DFT results

Q: What does HSE06+D3 give for In₂AlGa₅Te₄S₄ (Cm)?
A: The mixing energy relative to InGa₃Te₂S₂ and InAl₃Te₂S₂ in the P3m1 structure is -11.81 meV per atom.